Calculated properties

Compound & Space group & Method & Result \\
\hline
trigonal TaTiSiC$_3$ & P3m1, trigonal & MACE-MPA-0 (machine-learned potential) & G$_{VRH}$ 61.29 GPa; aggregate Young's modulus Y (VRH) 162.7 GPa; single-crystal elastic constant C11 252.8 GPa; single-crystal elastic constant C12 124.6 GPa; single-crystal elastic constant C13 87.27 GPa; single-crystal elastic constant C33 305.4 GPa \\
Zr3Ta2Al & Cmmm & PET-MAD-S 1.6 (machine-learned potential) & G$_{VRH}$ 41.95 GPa; aggregate Young's modulus Y (VRH) 110.8 GPa; ω$_{max}$(Γ) of the simulation cell 294.7 cm-1; Poisson's ratio from the Hill-averaged bulk and shear moduli 0.320; polycrystalline P-wave velocity 4.164 km/s; polycrystalline transverse sound velocity 2.142 km/s \\